First-principles data

When tetragonal NaBF4 (I41/a) is calculated with r²SCAN0, the calculated Eg^dir is 12.08 eV, the calculated density is 2.89 g/cc and the energy above the convex hull of competing phases is 18 meV atom⁻¹. Experiment gives NaBF4 (phase not stated) a density of 2.47 g/cm³ (298 K, orthorhombic crystals). When rhombohedral cesium hydride (CsH3) (R3m) is calculated with r²SCAN+rVV10, the calculated density is 2.78 g/cc, the energy above the convex hull of competing phases is 35 meV atom⁻¹ and the E_coh is 2.06 eV/atom. When monoclinic CoKSi2O6 (C2/c) is calculated with DFT (r2SCAN), the total magnetic moment per atom is 0.0 μB per atom. We ran DFT (PBE) on cubic lithium iridium beryllium silicide (LiIrBeSi) (F-43m) and found that its ΔEf is -0.5 eV/atom. When tetragonal Ti3Cu intermetallic (P4/mmm) is calculated with DFT (PBE), the total magnetic moment per atom is 0.0 μB per atom. When Na2HgSnS4 (I-42m) is calculated with DFT (r2SCAN), the V/N is 27 A^3/atom. We ran DFT (r2SCAN) on tetragonal silver bismuth chromium oxide (AgBiCr2O8) (I-4) and found that its calculated Eg^dir is 1.56 eV. When rhombohedral MgAg5Ga3 intermetallic (R-3c) is calculated with DFT (PBE), the V/N is 18 A^3/atom. We ran DFT (PBE) on tetragonal cesium mercury manganese sulfide (Cs2Hg2MnS4) (I-4) and found that its calculated density is 4.17 g/cc, its energy above the convex hull of competing phases is 80 meV atom⁻¹ and its E_coh is 2.63 eV/atom. We ran DFT (PBE) on cubic terbium antimonide (TbSb) (Fm-3m) (remark: 4f moments left out) and found that its total magnetic moment per atom is 0.0 μB per atom. When monoclinic copper mercury sulfide (Cu2HgS2) (P21/c) (NSP calculation) is calculated with DFT (r2SCAN), the V/N is 20 A^3/atom. When quadruple perovskite Fe4Cu3LuO12 is calculated with r²SCAN+U, the ΔEf is -1.6 eV/atom. We ran DFT (r2SCAN) on orthorhombic tantalum manganese boride (TaMnB) (Cmcm) and found that its calculated density is 11.22 g/cc, its energy above the convex hull of competing phases is 90 meV atom⁻¹, its E_coh is 6.29 eV/atom and its DOS at the Fermi level is 0.47 per eV per atom. We ran rev-vdW-DF2 on hexagonal NaHCl2 (P63/mmc) and found that its calculated density is 1.67 g/cc and its energy above the convex hull of competing phases is 154 meV atom⁻¹. We ran DFT (r2SCAN) on orthorhombic bismuth platinum telluride (BiPt4Te3) (Imm2) and found that its shear modulus μ is 18 GPa and its Young's modulus E is 50 GPa. We ran DFT (r2SCAN) on K2AgIO6 (Cmmm) and found that its total magnetic moment per atom is 0.0 μB per atom.